With DFT-r2SCAN, we obtain for Bi5Al2O12 (No. 12) (remark: the magnetic order is undecided) a largest atomic moment of 0.10 μB, a magnetisation of 0.05 T, a size of the spin polarisation at Fermi level of 72 % and a lead of parallel spins over the best other order of 2 meV per magnetic atom.

With PET-OMat, by classical dynamics at 300 K, we obtain for V3GeC2 (P63/mmc) (temperature: 1600) a linear thermal expansion at 300 K in dynamics under a universal potential of 10.8 10⁻⁶/K.

With DFT-r2SCAN, we obtain for Zr2NiAl3 (No. 166) a bulk modulus of 131 GPa.

With DFT-r2SCAN, we obtain for the (111) surface of Heusler Rh2MnSn (Fm-3m) a work function of 3.96 eV.

With DFT-r2SCAN, we obtain for Pd7Se2 (P21/c) a magnetic moment of 0.00 μB per atom.

Calculations on the (0001) surface of GeSiTe3 (P-31m) with r²SCAN+rVV10 yield a surface energy of 0.17 J/m².

With DFT-r2SCAN, we obtain for MgAl2GeN4 (No. 121) a magnetic moment of 0.00 μB per atom.

With DFT-HSE06, we obtain for Cd2OTe (No. 122) a calculated band gap of 0.44 eV.

With r²SCAN+rVV10, we obtain for Mg2ZnTe3 (No. 36) a volume of 31.6 Å³ per atom.

Calculations on PtThTe2 (No. 156) with DFT-HSE06 yield a calculated band gap of 0.84 eV.

With the RPA on a second structure type (on r²SCAN's orbitals), we obtain for zinc-blende MgSe (F-43m) a relative energy of the rock-salt form by the RPA of -10 meV per atom.

With DFT-r2SCAN, we obtain for Sr2Ni3Si2 (No. 51) a bulk modulus of 76 GPa.

Calculations on Ruddlesden–Popper Ba3Sn2O7 with AFQMC on cohesion (with the RPA's size correction) yield a cohesive energy by AFQMC of 5.21 eV per atom and a share of the cohesive energy that comes from correlation of 40 %.

Calculations on MgGa2GeN4 (No. 121) with DFT-r2SCAN yield a volume of 11.5 Å³ per atom.

Calculations on wolframite-type ScTaO4 (P2/c) with DFT-r2SCAN yield a mean voltage with Li down to 0.05 V of 0.80 V, a capacity for Li down to 0.05 V of 462 mAh/g and a change of volume with Li down to 0.05 V of 53 %.

Calculations on Si2BP (No. 25) with DFT-r2SCAN yield a bulk modulus of 120 GPa.

With DFT-r2SCAN, we obtain for BeB2C2 (No. 59) a formation energy of -0.15 eV per atom.

Calculations on the (331) surface of Zr8Bi (Cmcm) with DFT-r2SCAN yield a surface energy of 1.45 J/m².

Calculations on a (110)-oriented surface of half-Heusler YPdSb with DFT-r2SCAN yield a surface energy of 1.25 J/m².

Calculations on NbVB4 (P6/mmm) with DFT-r2SCAN yield a magnetic moment of 0.00 μB per atom.

With DD-RSH-CAM with spin-orbit coupling, we obtain for ZnAlON (No. 26) a calculated band gap of 4.46 eV.

With r²SCAN+rVV10, we obtain for SiPN3 (No. 31) a shear modulus of 116 GPa and a Young's modulus of 276 GPa.

With DFT-r2SCAN, we obtain for Co5Si3 (No. 193) a magnetic moment of 0.59 μB per atom.

With DFT-r2SCAN, we obtain for SrIr2 (No. 227) a formation energy of -0.33 eV per atom.